With HSE06, we obtain for Cr2Zr2TiO12 [C2/c] a calculated energy band gap of 3.21 eV.

With r2SCAN, we obtain for a RbKTa₂Te₂O₁₂(100) slab [C222₁] a surface energy γ of 1.06 J m⁻².

Calculations on the (10-10) surface of MnCoAs2 [P-3m1] (sites: 1) with RPA, on RPBE's structures yield a H adsorption energy (RPA) of -0.31 eV, a S adsorption energy (RPA) of -0.60 eV and an E_ads(H) − E_ads(S) (RPA) of 0.28 eV.

With r2SCAN, we obtain for Ta2SiC [P63/mmc] a bulk modulus K of 237 GPa.

Calculations on Ba₄Pd [Cmcm] with r2SCAN (remark: the magnetic order is undecided) yield a largest atom-resolved magnetic moment of 0.06 μB and a net magnetization of 0.01 T.

With r²SCAN+rVV10, we obtain for ThNi3 [P63/mmc] a heat of formation of -0.31 eV/atom.

Calculations on La₅Ge₂As₂ [P3̄m1] with r²SCAN+D4 (remark: the magnetic order is undecided) yield a largest atom-resolved magnetic moment of 0.06 μB, a net magnetization of 0.03 T and an absolute value of the spin polarization at EF of 62 %.

Calculations on Y₂₃CuAl₈O₄₈ [P1] with r2SCAN yield a bulk modulus K of 147 GPa.

With r2SCAN, we obtain for Sr5Hf2N6 [C2/m] a heat of formation of -0.97 eV/atom.

Calculations on a Sr₂BeSb₂(100) slab [Pnma] with r²SCAN+rVV10 yield a surface energy γ of 0.65 J m⁻².

Calculations on NaAlTe₂ [R3] with r²SCAN+rVV10 yield a total magnetic moment per atom of 0.00 μB per atom.

With r2SCAN, we obtain for CaCu₃Pt₃O₈ [R3] a heat of formation of -0.99 eV/atom.

With DD-r²SCANH with spin-orbit coupling, we obtain for BiBO₃ [P2₁3] a calculated energy band gap of 6.80 eV.

Calculations on the (001) surface of Nb2S [C2/m] with r²SCAN+D4 yield a WF of 3.61 eV.

With r2SCAN, we obtain for Ge₂NbN₂ [P6₃/mmc] a D_calc of 6.72 g/cm^3, a cohesive energy Ec of 4.78 eV/atom and an electronic DOS g(EF) of 0.384 per eV per atom.

With derived from HSE06, and from the study of self-trapping (r²SCAN, with the carrier's self-interaction removed), we obtain for BaTe₂O₆ [Cmcm] a calculated band-gap energy reduced by the depth of the small hole polaron level of 1.52 eV.

With derived from a search for surface states (r²SCAN+rVV10), we obtain for MgBe₄Se₂S₃ [C2] (remark: may differ on a face or cut of like energy) a semilocal Eg(surface)/Eg(bulk) of 95 %.

With r2SCAN, we obtain for Li13W15N28 [R3] a D_calc of 10.01 g/cm^3, a signed distance to the hull of all other phases (positive above) of 58 meV/atom, a cohesive energy Ec of 5.64 eV/atom and an electronic DOS g(EF) of 0.38 per eV per atom.

With r2SCAN, we obtain for Pb₂CdS₂F₂ [P4₂/nmc] a D_calc of 7.18 g/cm^3, a signed distance to the hull of all other phases (positive above) of 55 meV/atom and a cohesive energy Ec of 3.52 eV/atom.

With r2SCAN, we obtain for a TiRh₂Cu(113) slab [P4₂/mmc] a WF of 4.58 eV.

With r2SCAN, we obtain for the (10-12) surface of Ho3CuGeS7 [P63] a surface energy γ of 0.77 J m⁻².

Calculations on K₂Pb₂Te₃ [C2/c] with HSE06 yield a calculated smallest valence-to-conduction band separation at the same k-point of 1.17 eV and a calculated band gap with SOC of 0.64 eV.

With r2SCAN, we obtain for Nb2VTe4 [C2/m] a heat of formation of -0.58 eV/atom.

With derived from HSE06, and from the study of doping limits (r²SCAN+rVV10, against HSE06's band edges), we obtain for NaSiSe₂ [P2/c] a width of the Fermi-level window between the doping limits of 0.69 eV.

Calculations on Ca₂AuAs₂ [P6̄m2] with r2SCAN (remark: the magnetic order is undecided) yield a total magnetic moment per atom of 0.11 μB per atom.

Calculations on AgBeAlTe₃ [Cc] with HSE06 yield a calculated energy band gap of 2.02 eV.

With r²SCAN+rVV10, we obtain for LuInS₂ [R3̄m] a heat of formation of -1.58 eV/atom.

With r2SCAN, we obtain for Zr₃HgC₂Sb₂ [R3̄m] a shear modulus μ of 23 GPa and an elastic modulus of 60 GPa.

Calculations on Zn₃IO₅F₃ [Cmmm] with r²SCAN+rVV10 yield a total magnetic moment per atom of 0.00 μB per atom.

Calculations on BaMgIn [P4/nmm] with r2SCAN yield a shear modulus μ of 16 GPa and an elastic modulus of 40 GPa.

With r²SCAN+U+rVV10, we obtain for Ca₃CoHfO₆ [C2/c] a calculated smallest valence-to-conduction band separation at the same k-point of 3.40 eV and a calculated band gap with SOC of 3.38 eV.

Calculations on a MgZn₄O₅(120) slab [Pna2₁] with r2SCAN yield a surface energy γ of 1.23 J m⁻².